Computed values

formula	symmetry	case	functional	remark	result
tetragonal Mg2NbPd3	P4/mmm	(100) biaxial strain, ε = +2%	r2SCAN meta-GGA	-	cell parameter along the c axis 11.12 Å; theoretical density 7.889 g/cm3; mean nearest-neighbour distance 2.779 Å; d_min(Mg–first shell) 2.758 Å; longest Mg bond length in the first coordination shell 3.003 Å; relative change in the (100) interplanar spacing -1.285 %
Y2Mn2CoNiGe4	C222	-	HISS	-	mean density of states in a window of roughly ±0.2 eV centred on EF 0.183 states/eV per atom; electron spin polarization in an energy window around EF -10.56 %; largest atomic spin magnetic moment 4.224 μ_B
tetragonal Mg4ZnO5	I4/m	-	DFT-LDA	doubtful	hole effective mass (harmonic mean over directions) 2.362 m_0
trigonal RbZnSbCl6	P312	-	DFT (PBEsol)	-	electron band mass 1.15 m_0
tetragonal SrAc2S2H4	I4/mmm	-	DFT (PBEsol)	-	atomic volume 18.4 Å³/atom
cubic Pb2AlTaO6	Fm-3m	-	AM05	without LO-TO splitting	highest Γ-point phonon frequency 833 1/cm
Ta3NbV2C6	P3m1	-	HISS	-	mean density of states in a window of roughly ±0.4 eV centred on EF 0.282 states/eV per atom
orthorhombic K2OsO2Br3Cl	Fmm2	-	DFT-LDA	-	ε∞ (isotropic average) 3.853; static refractive index n(0) averaged over directions 1.963
AlB2-type ScZn2	-	-	OFR2	doubtful: it includes the strain energy of another functional's geometry	formation energy from the elements -0.39 eV/atom
tetragonal SiS2	I-42d	ε_[001] = -1.5%, uniaxial	DFT (PBEsol)	-	E(ε) − E(0) 0.298 meV atom⁻¹; axial stress under uniaxial loading (tensile positive) -0.309 GPa
cubic Mn2FeGa	F-43m	-	PET-OMat-S (machine-learned potential)	-	bulk modulus K 175 GPa
monoclinic Cu2GeS3	Cc	-	DFT (PBEsol)	-	atomic volume 17.9 Å³/atom